Compound; Space group; System; Functional; Remark; Substitutional energy [eV]
Ga3 Mg3 Pd2 Rh1; P-62m; In_Mg, 1-in-9 replacement; TM; doubtful: it includes the strain energy of another functional's geometry; 0.2
Al3 La2 Si1 Zn4; C222; Au_Zn (site 2 of 3), 1-in-12 replacement; vdW-DF2; doubtful: it includes the strain energy of another functional's geometry; -0.7
TiV; P4/nmm; Hf substituting for Ti, 1 in 16; HSE06; -; 0.2
Al6 Co1 Si2; P31m; Ge_Si, 1-in-12 replacement; PBEsol; -; 0.0
Sr2AuZn4Sn3; C222; Ag substituting for Zn (site 2 of 3), 1 in 12; PBEsol; -; -0.1
chalcopyrite MgSiP2; I-42d; Re substituting for Mg, 1 in 16; MACE-MPA-0 (machine-learned potential); -; 2.6
Ge1 Mo1 Si3 W1; P4/mmm; Ta_W (next to 2 Ge and 8 Si), 1-in-8 replacement; HSE06; -; -0.3
P2 W1; Cmc21; Bi_W, 1-in-12 replacement; r²SCAN; -; 5.4
WAlO4; C2/m; Bi substituting for W, 1 in 8; HSE06; doubtful: it includes the strain energy of another functional's geometry; 6.0
Zr5RuSb3; P63/mcm; Pb substituting for Sb, 1 in 12; PET-MAD-S 1.6 (machine-learned potential); -; 0.8
O3 Sr1 V1; P21/m; Nb_V, 1-in-6 replacement; r²SCAN; -; 0.3
C54 TiSi2; Fddd; vanadium substituting for Ti, 1-in-12 replacement; PBEsol; -; 0.3
A15 Mo3Ir; -; Ga_Mo, 1-in-24 replacement; PET-OMAD-S (machine-learned potential); -; -0.2
TaNbMoRh; F-43m; Ir substituting for Rh, 1 in 8; MS-B86bl; doubtful: it includes the strain energy of another functional's geometry; -0.3
Al3 Mg1 Zr12; P4/mmm; Pb_Al (site 2 of 2), 1-in-6 replacement; r²SCAN+rVV10; doubtful: it includes the strain energy of another functional's geometry; 0.3
Ba2 Nb5 O9; P4/mmm; Lu_Ba, 1-in-4 replacement; PBEsol; -; 2.3